DFT results

DFT-LDA gives ScPd₂Zn₃ (P6/mmm) a ΔHf of -0.59 eV per atom.
PET-OMAD-S (machine-learned potential) predicts that Cs₄Pt₂S₂TeSe (Cm) has a ΔHf of -0.90 eV per atom.
r2SCAN meta-GGA predicts that SrMgCdH₆ (P312) has a relative permittivity εr (electronic contribution, averaged over directions) of 3.900, a direction-averaged n(0) of 1.975 and a birefringence (ne − no) of -0.108.
LDA+U predicts that Y₂VAsO₈ (I4̄m2) has a bulk modulus K of 151 GPa.
HSE06 hybrid DFT predicts that GeSi₆C (P3m1) has a DOS within ~0.2 eV of EF of 0.026 states/eV per atom.
r2SCAN+D3(BJ) gives Rb₂VF₄ (I4/mmm) ((001) in-plane biaxial strain of -1%) a cell volume per atom of 16.6 Å³ per atom.
DFT (PBEsol) gives ScZrIr₂ (Cmmm) a cell volume per atom of 16.8 Å³ per atom.
PBEsol on HSE06 bands with spin–orbit coupling predicts that ordered Sn₀.₅Ge₀.₅O₂ (I4̄m2) ((001) in-plane biaxial strain of -1.6%) has a μn (directional avg., T = 300 K) of 290.4 cm²/Vs, a mean μe in the strained plane at 300 K of 276.9 cm²/Vs and an out-of-plane electron mobility at 300 K under in-plane strain of 317.5 cm²/Vs.
HSE06 hybrid DFT predicts that HgZnS2 (R3m) has a cell volume per atom of 22.8 Å³ per atom.
DSH predicts that B₂PAs (P4̄m2) has a calculated band gap of 1.85 eV.
r2SCAN meta-GGA predicts that LiNbO3-type zinc metastannate (R3c) (+2.25% uniaxial deformation along [0001], cell otherwise fixed) has a static k value of 17.1.
r2SCAN+rVV10 gives Cu₃Sn₂Pb (R32) (using the Ir₃Sn₂Pb cell parameters) (remark: doubtful) a DOS within ~0.4 eV of EF of 0.352 states/eV per atom.